First-principles data

a substrate-free HfO$_2$ film with a thickness of 10 cation layers, cut parallel to the (101) plane of the polar Pca21 crystal (bare slab, polar direction along c) was studied in one-shot HSE06 on r2SCAN+rVV10 orbitals and geometries (remark: not checked against measurements; it may have no barrier to the lower form; only metastable; the k-mesh can miss a band edge), where its E$_{vac}$ − E$_{CBM}$ at the positive polar face equals 1.61 eV.